DFT results

## CuCsSe4 in P212121
r2SCAN+rVV10 results
remark: without LO-TO splitting
highest zone-center phonon: 241 cm⁻¹